DFT results

monoclinic Ga2O3, substitutional selenium impurity at the oxygen site (Se_O), 3-fold O site (2 Ga_oct neighbors), q = 0
functional: DFT-HSE06
nearest-neighbor Se–Ga distance: 2.27 Å
radial force constant of the shortest Se–Ga pair: 11.1 eV/Å²
Se–Ga distance (2nd to 3rd nearest Ga atoms): 2.35 Å
Se–Ga stretching force constant for the 2nd to 3rd nearest Ga atoms: 8.4 eV/Å²